Relaxed structures from a DFT study of interstitial He at the Si core of the Lomer edge dislocation in SiC (F-43m)

They can include metastable forms and reference structures, such as a clean host or a free molecule. Learned potentials proposed many of the starting structures, and made any amorphous part.

The defect in the dipole's cell (C280HeSi280, charge +1, net moment 0.7 μB), relaxed in r2SCAN:
561
Lattice="15.3561 -15.482 -1.5404 15.3562 15.482 1.5401 0 0 12.3218" pbc="T T T"
Si 15.316 -13.821 0.001
C 13.916 -12.654 0
C 16.969 -12.726 0
Si 15.75 -9.398 0
Si 18.829 -9.44 0.001
Si 12.74 -9.322 0.001
Si 9.73 -9.21 0
C 14.278 -8.267 0
C 17.314 -8.304 0
C 20.43 -8.347 0.001
C 8.188 -8.197 0
C 11.272 -8.21 0
Si 6.646 -5.167 0.003
Si 9.728 -5.167 0.003
Si 12.738 -5.078 0.002
Si 15.733 -4.99 0
Si 18.82 -4.947 0
Si 21.966 -4.877 0
Si 25.121 -4.877 0
C 8.188 -4.185 0.005
C 5.174 -4.065 0.005
C 11.201 -4.065 0.004
C 14.165 -3.907 0
C 17.214 -3.858 -0.001
C 20.338 -3.788 0
C 26.749 -3.789 0.001
C 23.544 -3.69 0
Si 7.034 -1.044 0
Si 9.34 -1.044 0
Si 4.176 -0.68 0.002
Si 12.197 -0.679 0.001
Si 1.127 -0.583 0.001
Si 15.247 -0.582 0
Si 18.353 -0.516 -0.001
Si 28.734 -0.516 0.001
Si 21.55 -0.366 0
Si 25.539 -0.366 0.001
C 15.068 -14.906 1.541
Si 14.076 -11.566 1.541
Si 17.126 -11.632 1.541
C 18.761 -10.56 1.54
C 15.665 -10.491 1.54
C 12.678 -10.377 1.54
Si 8.187 -7.186 1.541
Si 11.275 -7.191 1.541
Si 14.29 -7.199 1.541
Si 17.326 -7.192 1.54
Si 20.434 -7.199 1.54
Si 23.544 -7.203 1.54
C 6.639 -6.181 1.542
C 9.736 -6.181 1.542
C 12.78 -6.122 1.541
C 15.788 -6.082 1.54
C 18.866 -6.072 1.54
C 21.988 -6.032 1.54
Si 8.187 -3.177 1.542
Si 5.249 -3.019 1.542
Si 11.125 -3.019 1.541
Si 14.04 -2.823 1.54
Si 17.095 -2.758 1.54
Si 20.256 -2.666 1.54
Si 26.832 -2.666 1.541
Si 23.544 -2.537 1.54
C 6.771 -2.051 1.541
C 9.604 -2.051 1.54
C 3.929 -1.76 1.542
C 12.445 -1.759 1.541
C 15.463 -1.669 1.54
C 18.558 -1.61 1.54
C 28.529 -1.611 1.541
C 21.771 -1.479 1.54
C 25.317 -1.479 1.541
Si 6.238 1.439 1.542
Si 10.135 1.44 1.542
Si 3.05 1.599 1.541
Si 13.323 1.6 1.54
Si 16.414 1.662 1.54
Si 19.437 1.756 1.54
Si 27.65 1.756 1.541
Si 22.255 2.082 1.54
Si 24.833 2.082 1.541
C 8.187 2.417 1.542
C 4.781 2.657 1.541
C 11.593 2.656 1.54
C 14.761 2.756 1.54
C 17.815 2.828 1.54
C 20.702 3.046 1.54
C 26.386 3.045 1.541
C 23.544 3.321 1.54
Si 6.62 5.954 1.543
Si 9.755 5.954 1.542
Si 12.902 6.042 1.541
Si 15.981 6.084 1.541
Si 18.991 6.16 1.54
Si 22.001 6.273 1.54
C 8.187 7.116 1.541
C 11.301 7.134 1.542
C 14.417 7.177 1.541
C 17.453 7.215 1.541
C 20.46 7.272 1.541
Si 18.992 10.405 1.543
Si 12.911 10.535 1.541
Si 15.998 10.492 1.541
C 14.517 11.623 1.541
C 17.566 11.575 1.542
Si 15.316 -13.821 3.081
C 13.916 -12.654 3.081
C 16.969 -12.726 3.081
Si 15.75 -9.399 3.081
Si 18.829 -9.44 3.08
Si 12.74 -9.323 3.081
Si 9.73 -9.211 3.081
C 14.278 -8.268 3.08
C 17.314 -8.304 3.08
C 20.43 -8.347 3.079
C 8.188 -8.198 3.081
C 11.272 -8.211 3.081
Si 6.648 -5.165 3.081
Si 9.726 -5.165 3.081
Si 12.736 -5.075 3.08
Si 15.732 -4.99 3.08
Si 18.82 -4.947 3.08
Si 21.966 -4.877 3.08
Si 25.122 -4.877 3.081
C 8.187 -4.18 3.081
C 5.177 -4.061 3.081
C 11.198 -4.061 3.08
C 14.164 -3.907 3.08
C 17.214 -3.858 3.08
C 20.338 -3.788 3.08
C 26.749 -3.789 3.081
C 23.544 -3.69 3.081
Si 7.036 -1.041 3.081
Si 9.337 -1.041 3.081
Si 4.179 -0.677 3.081
Si 12.194 -0.676 3.08
Si 1.127 -0.583 3.082
Si 15.246 -0.582 3.08
Si 18.353 -0.516 3.08
Si 28.734 -0.516 3.081
Si 21.55 -0.366 3.08
Si 25.539 -0.366 3.081
C 5.901 0.378 3.081
C 10.473 0.378 3.08
C 2.8 0.516 3.081
C 13.573 0.516 3.08
C 16.662 0.577 3.08
C 19.76 0.673 3.08
C 27.327 0.672 3.081
C 22.726 1.067 3.08
C 24.361 1.067 3.081
Si 8.187 3.584 3.081
Si 4.909 3.765 3.081
Si 11.465 3.765 3.081
Si 14.605 3.85 3.081
Si 17.655 3.916 3.08
Si 20.608 4.097 3.08
Si 26.48 4.097 3.081
Si 23.544 4.285 3.08
C 6.596 4.789 3.081
C 9.779 4.788 3.081
C 12.97 4.922 3.081
C 16.066 4.99 3.081
C 19.054 5.105 3.081
C 22.013 5.267 3.08
C 25.075 5.267 3.081
Si 11.297 8.283 3.081
Si 14.405 8.29 3.081
Si 17.441 8.283 3.082
Si 20.456 8.292 3.081
C 12.865 9.41 3.081
C 15.943 9.399 3.082
C 18.951 9.36 3.083
C 9.743 9.45 3.081
Si 14.636 12.723 3.082
Si 17.69 12.659 3.082
C 16.268 13.812 3.082
C 15.067 -14.906 4.622
Si 14.076 -11.566 4.621
Si 17.125 -11.632 4.621
C 18.76 -10.559 4.621
C 15.665 -10.491 4.621
C 12.678 -10.377 4.621
Si 8.187 -7.186 4.62
Si 11.275 -7.191 4.62
Si 14.29 -7.199 4.62
Si 17.326 -7.192 4.62
Si 20.434 -7.2 4.62
Si 23.544 -7.203 4.62
C 6.639 -6.181 4.62
C 9.736 -6.181 4.619
C 12.78 -6.122 4.619
C 15.788 -6.083 4.62
C 18.866 -6.072 4.62
C 21.988 -6.032 4.62
Si 8.187 -3.177 4.62
Si 5.249 -3.019 4.621
Si 11.125 -3.019 4.62
Si 14.04 -2.823 4.62
Si 17.095 -2.758 4.62
Si 20.256 -2.666 4.62
Si 26.832 -2.666 4.622
Si 23.545 -2.537 4.621
C 6.771 -2.051 4.621
C 9.604 -2.051 4.62
C 3.929 -1.76 4.621
C 12.445 -1.759 4.62
C 15.463 -1.669 4.62
C 18.558 -1.61 4.62
C 28.529 -1.611 4.622
C 21.771 -1.479 4.62
C 25.317 -1.479 4.621
Si 6.237 1.439 4.62
Si 10.135 1.439 4.62
Si 3.05 1.599 4.621
Si 13.323 1.6 4.62
Si 16.414 1.662 4.62
Si 19.437 1.756 4.62
Si 27.65 1.756 4.622
Si 22.255 2.083 4.62
Si 24.833 2.082 4.622
C 8.187 2.417 4.619
C 4.781 2.657 4.621
C 11.593 2.656 4.621
C 14.761 2.756 4.621
C 17.815 2.828 4.621
C 20.702 3.046 4.621
C 26.386 3.046 4.621
C 23.544 3.321 4.621
Si 6.62 5.954 4.619
Si 9.755 5.954 4.619
Si 12.902 6.042 4.621
Si 15.981 6.083 4.621
Si 18.991 6.159 4.621
Si 22.001 6.272 4.621
C 8.187 7.116 4.62
C 11.301 7.134 4.62
C 14.417 7.177 4.621
C 17.453 7.214 4.621
C 20.459 7.271 4.621
Si 18.994 10.407 4.621
Si 12.911 10.535 4.622
Si 15.999 10.492 4.621
C 14.517 11.623 4.622
C 17.566 11.575 4.622
Si 8.187 3.604 6.15
Si 15.315 -13.821 6.162
C 13.915 -12.654 6.162
C 16.967 -12.726 6.162
Si 15.749 -9.398 6.161
Si 18.828 -9.44 6.161
Si 12.74 -9.322 6.161
Si 9.73 -9.21 6.161
C 14.277 -8.267 6.161
C 17.313 -8.304 6.161
C 20.43 -8.348 6.16
C 8.188 -8.197 6.161
C 11.272 -8.21 6.161
Si 6.647 -5.167 6.159
Si 9.728 -5.167 6.158
Si 12.738 -5.077 6.159
Si 15.733 -4.99 6.16
Si 18.821 -4.947 6.16
Si 21.966 -4.878 6.161
Si 25.121 -4.878 6.161
C 8.188 -4.185 6.156
C 5.174 -4.065 6.158
C 11.201 -4.065 6.157
C 14.165 -3.907 6.16
C 17.214 -3.859 6.16
C 20.339 -3.789 6.161
C 26.749 -3.789 6.162
C 23.544 -3.691 6.161
Si 7.034 -1.043 6.162
Si 9.34 -1.044 6.162
Si 4.176 -0.68 6.16
Si 12.197 -0.679 6.159
Si 1.127 -0.583 6.162
Si 15.247 -0.582 6.16
Si 18.353 -0.516 6.16
Si 28.734 -0.516 6.162
Si 21.55 -0.366 6.16
Si 25.539 -0.366 6.162
C 5.896 0.375 6.158
C 10.478 0.375 6.157
C 2.799 0.515 6.162
C 13.575 0.516 6.161
C 16.663 0.577 6.161
C 19.76 0.673 6.161
C 27.327 0.672 6.162
C 22.727 1.067 6.161
C 24.361 1.067 6.162
Si 4.908 3.766 6.159
Si 11.466 3.766 6.159
Si 14.605 3.85 6.161
Si 17.655 3.916 6.161
Si 20.608 4.097 6.161
Si 26.479 4.097 6.162
Si 23.544 4.285 6.161
C 6.592 4.795 6.157
C 9.782 4.795 6.157
C 12.971 4.923 6.161
C 16.066 4.991 6.161
C 19.054 5.105 6.161
C 22.013 5.267 6.161
C 25.075 5.267 6.161
Si 11.297 8.282 6.161
Si 14.405 8.289 6.161
Si 17.441 8.283 6.161
Si 20.456 8.292 6.16
C 9.743 9.45 6.161
C 12.865 9.409 6.162
C 15.943 9.399 6.162
C 18.951 9.36 6.16
Si 14.636 12.723 6.162
Si 17.69 12.659 6.161
C 16.268 13.812 6.162
C 15.068 -14.906 7.702
Si 14.075 -11.566 7.702
Si 17.124 -11.632 7.702
C 18.759 -10.559 7.701
C 15.664 -10.491 7.701
C 12.677 -10.377 7.701
Si 8.187 -7.185 7.701
Si 11.274 -7.19 7.701
Si 14.29 -7.199 7.701
Si 17.326 -7.192 7.701
Si 20.434 -7.2 7.701
Si 23.544 -7.204 7.701
C 6.639 -6.178 7.701
C 9.736 -6.179 7.701
C 12.78 -6.121 7.7
C 15.788 -6.082 7.701
C 18.866 -6.072 7.701
C 21.988 -6.032 7.701
Si 8.187 -3.187 7.695
Si 5.242 -3.028 7.698
Si 11.132 -3.028 7.697
Si 14.041 -2.823 7.7
Si 17.095 -2.759 7.701
Si 20.256 -2.666 7.701
Si 26.832 -2.666 7.702
Si 23.545 -2.537 7.701
C 6.765 -2.067 7.691
C 9.61 -2.067 7.691
C 3.929 -1.76 7.701
C 12.445 -1.759 7.7
C 15.463 -1.669 7.701
C 18.558 -1.61 7.701
C 28.529 -1.611 7.702
C 21.771 -1.479 7.701
C 25.317 -1.48 7.702
Si 6.219 1.441 7.691
Si 10.152 1.442 7.691
Si 3.047 1.599 7.702
Si 13.326 1.599 7.701
Si 16.415 1.662 7.701
Si 19.438 1.756 7.701
Si 27.65 1.756 7.702
Si 22.255 2.082 7.701
Si 24.833 2.082 7.702
C 8.188 2.463 7.674
C 4.772 2.657 7.701
C 11.602 2.657 7.701
C 14.764 2.756 7.701
C 17.816 2.828 7.701
C 20.702 3.046 7.701
C 26.385 3.046 7.702
C 23.544 3.321 7.702
Si 6.62 5.954 7.7
Si 9.755 5.954 7.7
Si 12.902 6.042 7.701
Si 15.981 6.084 7.701
Si 18.992 6.16 7.701
Si 22.001 6.273 7.701
C 8.187 7.116 7.701
C 11.301 7.134 7.701
C 14.417 7.177 7.702
C 17.454 7.215 7.702
C 20.46 7.272 7.701
Si 18.992 10.405 7.7
Si 12.911 10.535 7.702
Si 15.998 10.492 7.702
C 14.517 11.623 7.702
C 17.566 11.575 7.702
Si 15.315 -13.821 9.242
C 13.915 -12.654 9.242
C 16.967 -12.726 9.242
Si 15.749 -9.398 9.242
Si 18.828 -9.44 9.242
Si 12.739 -9.322 9.242
Si 9.73 -9.209 9.242
C 14.277 -8.267 9.241
C 17.313 -8.304 9.241
C 20.43 -8.348 9.242
C 8.188 -8.196 9.242
C 11.271 -8.209 9.242
Si 6.647 -5.165 9.242
Si 9.727 -5.165 9.242
Si 12.738 -5.077 9.241
Si 15.733 -4.99 9.241
Si 18.821 -4.947 9.241
Si 21.966 -4.878 9.241
Si 25.121 -4.878 9.242
C 8.188 -4.181 9.242
C 5.174 -4.063 9.242
C 11.201 -4.063 9.241
C 14.165 -3.907 9.241
C 17.214 -3.859 9.241
C 20.339 -3.789 9.241
C 26.749 -3.789 9.242
C 23.544 -3.691 9.242
Si 7.023 -1.089 9.242
Si 9.349 -1.09 9.242
Si 4.18 -0.681 9.242
Si 12.191 -0.68 9.241
Si 1.127 -0.584 9.243
Si 15.245 -0.583 9.241
Si 18.353 -0.516 9.241
Si 28.734 -0.516 9.242
Si 21.549 -0.366 9.241
Si 25.539 -0.366 9.242
C 5.91 0.364 9.242
C 10.461 0.366 9.241
C 2.802 0.515 9.242
C 13.571 0.515 9.241
C 16.662 0.577 9.241
C 19.76 0.673 9.241
C 27.327 0.672 9.242
He 8.187 0.974 9.242
C 22.727 1.067 9.241
C 24.361 1.067 9.242
Si 8.187 3.608 9.242
Si 4.906 3.765 9.242
Si 11.467 3.766 9.242
Si 14.606 3.85 9.241
Si 17.656 3.916 9.241
Si 20.609 4.097 9.241
Si 26.479 4.097 9.242
Si 23.544 4.285 9.242
C 6.592 4.795 9.242
C 9.783 4.795 9.242
C 12.971 4.923 9.242
C 16.067 4.991 9.242
C 19.054 5.105 9.242
C 22.013 5.268 9.242
C 25.074 5.268 9.242
Si 11.297 8.282 9.242
Si 14.405 8.289 9.242
Si 17.441 8.283 9.242
Si 20.456 8.293 9.241
C 9.743 9.449 9.242
C 12.865 9.409 9.242
C 15.943 9.399 9.242
C 18.951 9.361 9.242
Si 14.635 12.723 9.242
Si 17.689 12.658 9.242
C 16.267 13.812 9.242
C 15.068 -14.906 10.782
Si 14.075 -11.566 10.782
Si 17.125 -11.632 10.782
C 18.759 -10.559 10.782
C 15.665 -10.491 10.782
C 12.677 -10.377 10.782
Si 8.187 -7.185 10.782
Si 11.274 -7.19 10.782
Si 14.29 -7.199 10.782
Si 17.326 -7.192 10.782
Si 20.434 -7.2 10.782
Si 23.544 -7.203 10.782
C 6.64 -6.178 10.783
C 9.736 -6.179 10.782
C 12.78 -6.121 10.782
C 15.788 -6.082 10.781
C 18.866 -6.072 10.781
C 21.988 -6.032 10.782
Si 8.187 -3.187 10.788
Si 5.242 -3.028 10.787
Si 11.132 -3.028 10.786
Si 14.041 -2.823 10.782
Si 17.095 -2.759 10.781
Si 20.256 -2.666 10.781
Si 26.832 -2.666 10.782
Si 23.544 -2.537 10.782
C 6.765 -2.067 10.793
C 9.61 -2.067 10.792
C 3.929 -1.76 10.784
C 12.445 -1.759 10.782
C 15.463 -1.669 10.781
C 18.558 -1.61 10.781
C 28.529 -1.611 10.783
C 21.771 -1.479 10.781
C 25.317 -1.479 10.782
Si 6.219 1.441 10.793
Si 10.153 1.442 10.792
Si 3.047 1.599 10.783
Si 13.326 1.599 10.782
Si 16.415 1.662 10.781
Si 19.438 1.756 10.781
Si 27.65 1.756 10.783
Si 22.255 2.082 10.781
Si 24.833 2.082 10.783
C 8.188 2.463 10.809
C 4.772 2.657 10.783
C 11.602 2.657 10.782
C 14.764 2.756 10.782
C 17.816 2.828 10.782
C 20.702 3.046 10.781
C 26.385 3.046 10.782
C 23.544 3.321 10.782
Si 6.62 5.954 10.784
Si 9.755 5.954 10.784
Si 12.902 6.042 10.782
Si 15.982 6.084 10.782
Si 18.992 6.16 10.782
Si 22.001 6.273 10.782
C 8.187 7.116 10.782
C 11.301 7.134 10.783
C 14.417 7.178 10.782
C 17.454 7.215 10.782
C 20.46 7.273 10.782
Si 18.993 10.405 10.782
Si 12.911 10.535 10.783
Si 15.998 10.492 10.783
C 14.517 11.623 10.783
C 17.566 11.575 10.783
C 5.896 0.375 12.326
C 10.478 0.375 12.326
C 2.799 0.515 12.323
C 13.575 0.516 12.322
C 16.663 0.577 12.322
C 19.76 0.673 12.321
C 27.327 0.672 12.323
C 22.726 1.067 12.322
C 24.361 1.067 12.322
Si 8.187 3.604 12.334
Si 4.908 3.766 12.324
Si 11.466 3.766 12.324
Si 14.605 3.85 12.322
Si 17.655 3.916 12.322
Si 20.608 4.097 12.321
Si 26.479 4.097 12.322
Si 23.544 4.285 12.322
C 6.592 4.795 12.327
C 9.782 4.795 12.327
C 12.971 4.923 12.322
C 16.066 4.991 12.322
C 19.054 5.105 12.322
C 22.013 5.268 12.322
C 25.075 5.268 12.322
Si 11.297 8.282 12.323
Si 14.405 8.289 12.323
Si 17.441 8.283 12.323
Si 20.456 8.293 12.322
C 9.743 9.45 12.323
C 12.865 9.409 12.323
C 15.943 9.399 12.323
C 18.951 9.361 12.323
Si 14.635 12.723 12.323
Si 17.689 12.658 12.323
C 16.267 13.812 12.323
